Calculated properties

Within HSE06-D3(BJ)//r2SCAN+rVV10, the etch step (*Si)2(*SiH)SiH + H(g) → (*Si)(*SiH)SiH2 + *Si (H• breaking the Si-Si back bond; doped with As; As in place of a subsurface Si, two bonds from the site) on Si(100)-(2×1):H with one H per dimer atom (computational cell spanning 1.18 nm² in the surface plane) (remark: for very heavy doping, and the dopant's effect is uncertain by about 0.1 eV; its k-points omit Γ, so the gap may be too wide) is found to have a computed post-reaction thin-slab bandgap (products adsorbed, surface states included) of 1.40 eV.
The etch step (*O)SiF3 + H2O(g) → *OH + SiF3(OH)(g) (H2O breaking the last Si-O back bond) on α-cristobalite SiO₂ cut along the (101) plane and hydroxylated to 4.9 Q³ Si–OH groups per nm² (computational cell spanning 1.63 nm² in the surface plane) was studied in r2SCAN+rVV10, where its computed energy gap Eg of the thin slab with its surface states prior to the reaction equals 6.68 eV, its computed electronic gap of the thin slab model at the TS geometry, counting surface states equals 6.73 eV and its computed Eg (thin slab with surface states, after the step, any gaseous product desorbed) equals 6.58 eV.